Calculated properties

crystal; symmetry; case; theory; remark; result
amorphous Al2O3 between W(110) electrodes with 6.2 more O per nm²; -; "added Al atom (bonded to 1 O at 1.95 Å and 8 W at 2.65 to 3.18 Å; in the electrode's outer plane) at Al on W's site (in the electrode's outer plane) in a stack"; PBEsol ΔSCF on r²SCAN geometries; "atoms' shifts narrowly missed their lab check; one small model of the interface; the stack has a lower, rebuilt form; includes a wider rearrangement of the stack; the shift's zero is unsure by a few tenths of an eV; the frozen core made Al's shifts 12% off in test molecules"; "E_B(Al 2p) − ⟨E_B⟩(Al 2p in defect-free amorphous Al₂O₃, 3–5.5 Å from the metal) -2.36 eV; initial-state component of the Al 2p CLS vs. the mean line in defect-free a-Al₂O₃ at 3–5.5 Å from the metal -0.94 eV; Al 2p core-level shift due to final-state effects, taking as reference the mean line 3 to 5.5 Å from the metal in the defect-free amorphous Al₂O₃ layer -1.42 eV"
SiHCl₃/Ru(0001); -; -; rev-vdW-DF2; some starts fell apart, so it may be short-lived; "nearest surface Ru distance from adsorbate Cl 2.68 Å; chlorine–silicon bond length in the adsorbate 2.06 Å; silicon–hydrogen bond length in the adsorbate 1.48 Å"
gaseous Si(CH3)3(OC(CF3)(CHC(CF3)(O))); -; 10 Pa partial pressure, N₂ buffer gas at 100 Pa; unimolecular rate theory on ωB97M(2)//PBE0-D3(BJ); "the same calculation in ωB97M-V missed its lab check on main-group rates; faster routes may be missing"; "lg(k_upper / s⁻¹) at 100 °C, one-step unimolecular decomposition, sum over channels -4.7; lg(k_upper / s⁻¹) at 200 °C, one-step unimolecular decomposition, sum over channels 0.0; lg(k_upper / s⁻¹) at 300 °C, one-step unimolecular decomposition, sum over channels 3.0; lg(k_upper / s⁻¹) at 400 °C, one-step unimolecular decomposition, sum over channels 5.2; temperature at which the upper bound on the total single-step unimolecular decomposition rate constant reaches 0.01 s⁻¹ 150 °C"
elementary step *AlF + *H → *Al + *HF over W(110); -; -; harmonic transition-state theory on rev-vdW-DF2; this method missed its lab check on barriers; "log10 of the forward reaction rate per site in s⁻¹ at unit coverages and 200 °C -13.5; log10 of the forward reaction rate per site in s⁻¹ at unit coverages and 300 °C -8.6; log10 of the forward reaction rate per site in s⁻¹ at unit coverages and 400 °C -5.2; log10 of the reverse rate coefficient in s⁻¹ per surface site at 300 °C, for unit coverages of the reacting species 12.0"
Hf (hafnium); #194; Ru diffusion via vacancies, replacing hafnium, with a hafnium-site vacancy as its partner; PBEsol on r²SCAN geometries; not checked against measurements; "migration barrier within the (001) plane 0.84 eV; E_m (3D), upper bound 0.85 eV; highest saddle-point energy for solute jumps, relative to the most stable solute–vacancy pair 0.84 eV; solute–vacancy binding enthalpy at 0 K (positive when the pair is bound) 0.15 eV"
ZnTe (zinc telluride); #216; Cd dopant on a Zn site, electrically neutral, 1x10^20 defects/cc; r²SCAN + T-matrix and Boltzmann transport; "this method missed its lab check; a lower structure may have been missed; this charge state may not be the stable one"; "phonon thermal conductivity at 300 K with the defect's mass mismatch but unchanged force constants 16.8 W/(m·K); lattice thermal conductivity κ_L at 300 K including only the force-constant perturbation of the defect 16.5 W/(m·K)"
amorphous mixed oxide of indium, gallium and zinc in the atomic proportions 5:1:6; -; "O atom (bonded to 1 In and 3 Zn; 3.05 Å from the defect) at an O vacancy (charge 0; the missing O was bonded to 1 In, 1 Ga and 2 Zn; nearest metals Ga at 1.7 Å, In at 1.8 Å, Zn at 1.9 Å, Zn at 2.8 Å and Zn at 2.9 Å)"; r2SCAN; "not checked against measurements; a learned potential made the glass; with the core hole its sign may differ"; "O 1s BE shift (initial state only) vs. mean O BE of the defect-free film -0.21 eV; initial-state ΔBE(O 1s) vs. the same atom without the defect -0.19 eV"
N occupying the oxygen site in amorphous 2:1:2 In-Ga-Zn oxide; -; -; r2SCAN; "a learned potential made the glass; not checked against measurements, and a related check on crystals missed; a single hole may be bound too weakly"; standard deviation over sites of the effective correlation energy U 0.42 eV
Si(001)-2×1 surface with a single subsurface P atom beneath the reactive site, otherwise clean; -; "reaction SiH2Cl* → SiH2* + Cl* (decomposition of an adsorbed fragment; the group's Cl moves to a surface Si atom that is three or more bonds from its site, and its Si atom bonds to a surface Si atom that is two bonds from its site) at the two atoms of one dimer (Si-SiH2Cl and Si-Cl), surface supercell of 2.36 nm²"; RPBE//r²SCAN+rVV10; "r2SCAN+rVV10 missed its lab check on barriers; a state with two lone dangling bonds may have a lower, spin-polarized form"; energy barrier 0.65 eV
Si(110) with H termination away from the reaction site; -; "reaction SiH2Cl* → SiH* + HCl(g) (elimination from an adsorbed fragment; the group's Cl leaves with one of its own H atoms) at two bonded surface atoms (Ge-SiH2Cl and Ge-H), surface supercell of 1.25 nm²"; transition-state theory on RPBE//r²SCAN+rVV10; "not checked against measurements; the products lie above the transition state"; "lg(k/s⁻¹) at 400 °C -4.5; lg(k/s⁻¹) at 600 °C -0.4; lg(k/s⁻¹) at 800 °C 2.3; lg(k/s⁻¹) at 1000 °C 4.1"
gaseous Ni(OH)⁺; -; triplet, cation of: hydroxonickel; PBE0-D3(BJ)//ωB97X-D3(BJ); the singlet is spin-contaminated, so the true gap is probably about twice this; singlet–triplet electronic energy gap (E_S − E_T) 0.45 eV
Cu self-diffusion along the coincidence interface of Cu(111) with O-terminated α-quartz SiO2(0001); -; periodic interface cell with 4:1 surface cells, 0° between the lattices, SiO₂ strain 2.8% × 2.8%; RPBE; "the same calculation in r2SCAN missed its lab check; an idealized interface"; "energy of formation of a Cu vacancy 0.38 eV; self-interstitial formation energy E_f^SIA of Cu 0.74 eV"
gaseous CH3C(CH2)CH3; -; 10 Pa partial pressure, N₂ buffer gas at 100 Pa; unimolecular rate theory on CCSD(T)//PBE0-D3(BJ); "the same calculation in ωB97M-V missed its lab check on main-group rates; faster routes may be missing"; "lg(k_upper / s⁻¹) at 100 °C, one-step unimolecular decomposition, sum over channels -34.3; lg(k_upper / s⁻¹) at 200 °C, one-step unimolecular decomposition, sum over channels -23.3; lg(k_upper / s⁻¹) at 300 °C, one-step unimolecular decomposition, sum over channels -16.2; lg(k_upper / s⁻¹) at 400 °C, one-step unimolecular decomposition, sum over channels -11.1; temperature at which the upper bound on the total single-step unimolecular decomposition rate constant reaches 0.01 s⁻¹ 705 °C"
Sc₃RuC₄; #12; r2SCAN-optimized geometry with lattice parameters b < c < a; r²SCAN + Boltzmann transport with a constant mean free path; not checked against measurements; "relative resistivity change in a transverse magnetic field (orbital effect, averaged over three axes, B times mean free path of 100 T nm) 1.9 %; relative resistivity change in a transverse magnetic field (orbital effect, averaged over three axes, B times mean free path of 1000 T nm) 55 %; longitudinal Lorentz-force magnetoresistance Δρ/ρ_0 (three-axis mean, B × mean free path = 100 T nm) 0.89 %; longitudinal Lorentz-force magnetoresistance Δρ/ρ_0 (three-axis mean, B × mean free path = 1000 T nm) 16 %"
Mo in place of one Si atom 0.6 Å below the Co/Si-terminated CoSi(100) surface; -; -; RPBE on rescaled rev-vdW-DF2 geometries; the same calculation in rev-vdW-DF2 missed its lab check on pure metals; seg. energy (ref. like site at depth 4.4 Å, negative favors this site) -0.44 eV
c-indium sesquioxide; -; complex formed by the O self-interstitial and the O self-interstitial, charge 0, C1 symmetry, local vibrational mode: the 2nd highest of 2, mainly a stretch of O-O; RPBE at r²SCAN's lattice; its lab check passed, but had no case like this; wave number within the harmonic approximation 886 cm-1
gaseous BiH3⁻; -; doublet, anion of: bismuth trihydride; ωB97X-D3(BJ); the ion is at best metastable; "shortest center-to-ligand Bi-H distance 1.786 Å; maximum Bi–H distance (central atom to ligand) 1.989 Å; smallest H–Bi–H bond angle 86 °; widest H–Bi–H angle 132 °"
Ti(NH₂)Cl₂* → Ti(HCl)(NH)Cl* on N/Ti-terminated TiN(100); -; -; harmonic transition-state theory on rev-vdW-DF2; this method missed its lab check on barriers; "base-10 logarithm of the forward reaction rate constant in s⁻¹ at 200 °C -12.2; base-10 logarithm of the forward reaction rate constant in s⁻¹ at 300 °C -7.6; base-10 logarithm of the forward reaction rate constant in s⁻¹ at 400 °C -4.3; log10 of the reverse rate constant in s⁻¹ at 300 °C 12.1"
tetragonal (P42/nmc) ZrO₂ co-doped with 3.12 at.% Ga and 3.12 at.% Nb (cation basis); -; no applied stress, one SQS realization with cell contents Zr₃₀GaNbO₆₄; PBEsol; the same calculation in r2SCAN+rVV10 missed its lab check; "average low-frequency dielectric constant at constant strain 54.3; minimum principal value of the static relative permittivity tensor at fixed strain 19.8; intermediate principal clamped static permittivity ε^S 70.0; largest principal static dielectric constant at fixed strain 73.1"
aqueous-phase Ge–Si bond scission by HF + H₃O⁺ in the SiGe model cluster GeH₂(SiH₃)-SiH₃; -; adduct-free direct pathway, 1 M etchant as a preformed complex, 3 added explicit waters; r²SCAN-D4/SMD//B3LYP-D4; "this method missed its lab check; ωB97M-V's barriers for Ge and SiGe are far above those from measured etch rates"; "ΔG‡(25 °C, largest rise from reactants or any earlier minimum) 244.3 kJ/mol; log10 k (Eyring, per bond, k in s⁻¹, 25 °C, 1 M preassociated etchant) -30.0"
Si substituting for Mo at the Σ9 (114)[1-10] symmetric tilt grain boundary in bcc Mo; -; boundary decorated with one Si atom per 0.21 nm², elongated along its normal at 0 K with the cross-section held fixed, bicrystal cell of 36 sites, smallest width 4.5 Å, interboundary distance 14 Å; r2SCAN; "not checked against measurements; too small to tell from the scatter between runs"; change in ideal tensile strength relative to the clean grain boundary -4.0 %
reaction HF + SiH(OH)₂(GeH₃) → SiF(OH)₂(GeH₃) + H₂ in aqueous solution; -; 1 M in pure H2O, no dissociation, no explicit solvent waters; r²SCAN-D4/SMD//B3LYP-D4; "checked against only a few measurements; the continuum hydrates HF too weakly"; change in Gibbs energy on reaction at 25 °C -133.7 kJ/mol
gas-phase reaction GaCl2(StBu) → GaCl2 + StBu; -; -; a collision-limit estimate on CCSD(T)//PBE0-D3(BJ); not checked against measurements; "maximum possible log10 k∞ at 200 °C, k∞ in s⁻¹ -17.0; maximum possible log10 k∞ at 300 °C, k∞ in s⁻¹ -10.6; maximum possible log10 k∞ at 400 °C, k∞ in s⁻¹ -6.1"
non-polar orthorhombic HfO₂ (space group Pbcn); -; film constrained in plane to the (011) net of the polar phase, biaxially strained by +2%, in its own energetically favored orientation; HSE06 on r²SCAN+rVV10 geometries; not checked against measurements; theoretical electronic band gap 6.40 eV